When In₃GaN₄ (Pm) is calculated with PBE, the lattice constant a is 5.662 angstrom, the cell parameter along the b axis is 3.485 angstrom, the lattice constant c is 6.069 angstrom, the D_calc is 6.520 g/cm^3, the nearest-neighbor distance averaged over all atoms is 2.077 angstrom and the angle between the a and c axes of the conventional cell is 90.07 degrees.

We ran PBEsol on SnGe (I-4m2) (at 2 GPa) and found that its lattice constant a is 5.397 angstrom, its lattice constant c is 3.006 angstrom, its D_calc is 7.257 g/cm^3, its nearest-neighbor distance averaged over all atoms is 2.801 angstrom, its minimum first-shell coordination distance d_min of Sn is 2.801 angstrom and its maximum first-shell Sn–neighbour separation r_max is 3.006 angstrom.

When CdHgSSe (R3m) (+0.8% uniaxial strain along [0001]) is calculated with PBEsol, the lattice constant a is 4.225 angstrom, the lattice constant c is 20.88 angstrom, the D_calc is 6.546 g/cm^3, the nearest-neighbor distance averaged over all atoms is 2.563 angstrom, the minimum first-shell coordination distance d_min of S is 2.531 angstrom and the maximum first-shell S–neighbour separation r_max is 2.571 angstrom.

When InGaO3 (R3c) is calculated with PBE, the lattice constant a is 5.330 angstrom, the lattice constant c is 14.04 angstrom, the D_calc is 6.705 g/cm^3 and the nearest-neighbor distance averaged over all atoms is 2.001 angstrom.

We ran PBE+D3(BJ) on SnPt₂Se₆ (P3̄m1) (-2.4% uniaxial strain along [1-100]) and found that its lattice constant a is 3.737 angstrom, its lattice constant c is 15.80 angstrom, its D_calc is 8.409 g/cm^3, its nearest-neighbor distance averaged over all atoms is 2.576 angstrom, its minimum first-shell coordination distance d_min of Pt is 2.507 angstrom and its maximum first-shell Pt–neighbour separation r_max is 2.535 angstrom.

We ran rev-vdW-DF2 on Ge₂SSe (P2₁/m) (+1.2% biaxial strain in the (001) plane) and found that its lattice constant a is 4.409 angstrom, its cell parameter along the b axis is 3.838 angstrom, its lattice constant c is 10.74 angstrom, its D_calc is 4.685 g/cm^3, its nearest-neighbor distance averaged over all atoms is 2.496 angstrom and its minimum first-shell coordination distance d_min of Ge is 2.444 angstrom.

We ran PBE on IrPt2 (Immm) (+3% biaxial strain in the (001) plane) and found that its lattice constant a is 2.883 angstrom, its cell parameter along the b axis is 4.031 angstrom, its lattice constant c is 8.141 angstrom, its D_calc is 20.44 g/cm^3, its nearest-neighbor distance averaged over all atoms is 2.704 angstrom and its minimum first-shell coordination distance d_min of Ir is 2.723 angstrom.

When YInAl₂N₄ (Pmmm) (at 7.5 GPa) is calculated with PBEsol, the lattice constant a is 3.147 angstrom, the cell parameter along the b axis is 4.472 angstrom, the lattice constant c is 6.198 angstrom, the D_calc is 5.973 g/cm^3, the nearest-neighbor distance averaged over all atoms is 2.197 angstrom and the minimum first-shell coordination distance d_min of Al is 2.192 angstrom.

When Li₂FeTe₂ (P4̄m2) is calculated with PBE (remark: not the ground state), the lattice constant a is 4.410 angstrom, the lattice constant c is 6.658 angstrom, the D_calc is 4.168 g/cm^3, the nearest-neighbor distance averaged over all atoms is 2.730 angstrom, the minimum first-shell coordination distance d_min of Li is 2.707 angstrom and the maximum first-shell Li–neighbour separation r_max is 2.820 angstrom.

We ran PBEsol on KScZr₂O₆ (P4/mmm) and found that its lattice constant a is 4.037 angstrom, its lattice constant c is 8.200 angstrom, its D_calc is 4.505 g/cm^3 and its nearest-neighbor distance averaged over all atoms is 2.178 angstrom.

We ran PBEsol on PbSn₂C₃ (P3m1) (-1% uniaxial strain along [0001]) and found that its lattice constant a is 3.612 angstrom, its lattice constant c is 8.755 angstrom, its D_calc is 8.069 g/cm^3, its nearest-neighbor distance averaged over all atoms is 2.179 angstrom, its minimum first-shell coordination distance d_min of Pb is 2.232 angstrom and its maximum first-shell Pb–neighbour separation r_max is 2.270 angstrom.

We ran PBEsol on InGaSb₂ (P3m1) (at 6 GPa) and found that its lattice constant a is 4.288 angstrom, its lattice constant c is 7.127 angstrom, its D_calc is 6.262 g/cm^3, its nearest-neighbor distance averaged over all atoms is 2.606 angstrom and its mean bond length between the Sb site and its 4 nearest neighbours is 2.644 angstrom.

When alpha-silicon nitride (+1% biaxial strain in the (11-20) plane) is calculated with PBEsol, the lattice constant a is 7.817 angstrom, the lattice constant c is 5.690 angstrom, the D_calc is 3.121 g/cm^3, the nearest-neighbor distance averaged over all atoms is 1.738 angstrom, the minimum first-shell coordination distance d_min of N is 1.733 angstrom and the maximum first-shell N–neighbour separation r_max is 1.763 angstrom. In the lab, unstrained Si3N4 (α, P31c) shows a = 7.818, c = 5.591 Å (single crystal, X-ray diffraction) and a density of 3.19 g/cm³.

When HfTiSiGe (Pm) is calculated with PBEsol, the lattice constant a is 5.168 angstrom, the cell parameter along the b axis is 3.687 angstrom, the lattice constant c is 7.280 angstrom, the D_calc is 8.374 g/cm^3, the nearest-neighbor distance averaged over all atoms is 2.543 angstrom and the angle between the a and c axes of the conventional cell is 110.8 degrees.

When RuIrCu2Al5 (Pmm2) is calculated with PBEsol, the lattice constant a is 4.146 angstrom, the cell parameter along the b axis is 4.235 angstrom, the lattice constant c is 8.272 angstrom, the D_calc is 6.348 g/cm^3 and the nearest-neighbor distance averaged over all atoms is 2.463 angstrom.

We ran r²SCAN on ZrCo6Ge3Si3 (P-6m2) (+0.8% uniaxial strain along [1-100]) and found that its lattice constant a is 4.976 angstrom, its lattice constant c is 7.539 angstrom, its D_calc is 7.710 g/cm^3, its nearest-neighbor distance averaged over all atoms is 2.373 angstrom, its minimum first-shell coordination distance d_min of Zr is 2.571 angstrom and its maximum first-shell Zr–neighbour separation r_max is 3.104 angstrom.

When AgAuS (Fddd) (+2.4% biaxial strain in the (001) plane) is calculated with PBEsol, the lattice constant a is 9.784 angstrom, the cell parameter along the b axis is 10.22 angstrom, the lattice constant c is 9.752 angstrom, the D_calc is 9.175 g/cm^3, the nearest-neighbor distance averaged over all atoms is 2.415 angstrom and the minimum first-shell coordination distance d_min of S is 2.309 angstrom. When unstrained AgAuS (petrovskaite) is measured, the density is 9.44 g/cm³ (X-ray density).

We ran PBE+U on CsZnVO₄ (Pna2₁) and found that its lattice constant a is 9.444 angstrom, its cell parameter along the b axis is 9.973 angstrom and its lattice constant c is 5.782 angstrom.

We ran r²SCAN on Sn7Ge2Si7 (P3m1) (at 4 GPa) and found that its lattice constant a is 4.107 angstrom, its lattice constant c is 27.38 angstrom, its D_calc is 4.869 g/cm^3, its nearest-neighbor distance averaged over all atoms is 2.486 angstrom, its minimum first-shell coordination distance d_min of Si is 2.311 angstrom and its maximum first-shell Si–neighbour separation r_max is 2.580 angstrom.

We ran PBE+D3(BJ) on Ga2TeSe (R3m) (at 8 GPa) and found that its lattice constant a is 3.773 angstrom, its lattice constant c is 22.57 angstrom, its D_calc is 6.195 g/cm^3, its nearest-neighbor distance averaged over all atoms is 2.439 angstrom, its minimum first-shell coordination distance d_min of Te is 2.566 angstrom and its maximum first-shell Te–neighbour separation r_max is 2.566 angstrom.

We ran PBE on CoNiCu (P3m1) and found that its lattice constant a is 2.503 angstrom, its lattice constant c is 6.211 angstrom, its D_calc is 8.925 g/cm^3, its nearest-neighbor distance averaged over all atoms is 2.473 angstrom, its minimum first-shell coordination distance d_min of Co is 2.458 angstrom and its maximum first-shell Co–neighbour separation r_max is 2.563 angstrom.

We ran PBE on Zn₂SSe (R3m) and found that its lattice constant a is 3.949 angstrom, its lattice constant c is 19.37 angstrom, its D_calc is 4.604 g/cm^3 and its nearest-neighbor distance averaged over all atoms is 2.388 angstrom.

We ran PBE+U on NaBe₃MnF₉ (P6̄c2) and found that its lattice constant a is 6.507 angstrom and its lattice constant c is 9.847 angstrom.

When WN (P63mc) (+1% biaxial strain in the (0001) plane) is calculated with r²SCAN, the lattice constant a is 2.932 angstrom, the lattice constant c is 6.397 angstrom, the D_calc is 13.79 g/cm^3, the nearest-neighbor distance averaged over all atoms is 1.993 angstrom, the minimum first-shell coordination distance d_min of W is 1.993 angstrom and the maximum first-shell W–neighbour separation r_max is 2.078 angstrom. In the lab, unstrained WN (phase not stated) shows a density of 15940 kg/m³.

When ReCrO₄ (Immm) (+1.5% uniaxial strain along [001]) is calculated with PBE, the lattice constant a is 5.629 angstrom, the cell parameter along the b axis is 6.569 angstrom, the lattice constant c is 6.907 angstrom, the D_calc is 7.860 g/cm^3, the nearest-neighbor distance averaged over all atoms is 1.938 angstrom and the minimum first-shell coordination distance d_min of Cr is 1.913 angstrom.

When Sc₃InN₄ (R3̄m) (-4.5% uniaxial strain along [0001]) is calculated with PBEsol, the lattice constant a is 3.239 angstrom, the lattice constant c is 29.70 angstrom, the D_calc is 5.643 g/cm^3, the nearest-neighbor distance averaged over all atoms is 2.229 angstrom, the minimum first-shell coordination distance d_min of N is 2.209 angstrom and the maximum first-shell N–neighbour separation r_max is 2.284 angstrom.

When tantalum pentoxide (Cmmm) is calculated with PBEsol, the lattice constant a is 3.849 angstrom, the cell parameter along the b axis is 13.01 angstrom, the lattice constant c is 3.868 angstrom, the D_calc is 7.575 g/cm^3, the nearest-neighbor distance averaged over all atoms is 1.937 angstrom and the minimum first-shell coordination distance d_min of Ta is 1.904 angstrom. Experimentally, Ta2O5 (phase not stated) has a density of 8.2 g/cm³ (given as specific gravity).

We ran PBEsol on lutetium tantalate (P4̄m2) (at 15 GPa) and found that its lattice constant a is 3.479 angstrom, its lattice constant c is 5.129 angstrom, its D_calc is 11.23 g/cm^3, its nearest-neighbor distance averaged over all atoms is 2.064 angstrom, its minimum first-shell coordination distance d_min of Ta is 2.006 angstrom and its maximum first-shell Ta–neighbour separation r_max is 2.006 angstrom. Experimentally, LuTaO4 (phase not stated) at ambient pressure has a density of 9.75 g/cm³.

When Cd₂ZnTe₃ (I4̄m2) (-2% uniaxial strain along [001]) is calculated with PBEsol, the lattice constant a is 4.517 angstrom, the lattice constant c is 18.77 angstrom, the D_calc is 5.839 g/cm^3, the nearest-neighbor distance averaged over all atoms is 2.725 angstrom, the minimum first-shell coordination distance d_min of Cd is 2.792 angstrom and the maximum first-shell Cd–neighbour separation r_max is 2.797 angstrom.

When polar orthorhombic hafnium oxide (Pca2₁) is calculated with PBE, the lattice constant a is 5.268 angstrom, the cell parameter along the b axis is 5.048 angstrom, the lattice constant c is 5.079 angstrom, the D_calc is 10.35 g/cm^3, the nearest-neighbor distance averaged over all atoms is 2.068 angstrom and the minimum first-shell coordination distance d_min of O is 2.039 angstrom. When HfO2 (phase not stated) is measured, the density is 10.2 g/cm³.

When LiAgCo₂O₄ (C2/m) is calculated with PBEsol, the lattice constant a is 10.73 angstrom, the cell parameter along the b axis is 2.855 angstrom, the lattice constant c is 4.970 angstrom, the D_calc is 6.592 g/cm^3, the nearest-neighbor distance averaged over all atoms is 1.995 angstrom and the angle between the a and c axes of the conventional cell is 100.9 degrees.

We ran PBE on CuO2 (Fd-3m) (at 8 GPa) and found that its lattice constant a is 7.992 angstrom, its D_calc is 4.972 g/cm^3, its nearest-neighbor distance averaged over all atoms is 1.918 angstrom, its minimum first-shell coordination distance d_min of Cu is 1.918 angstrom, its maximum first-shell Cu–neighbour separation r_max is 1.918 angstrom and its relative volume change is -9.951 %.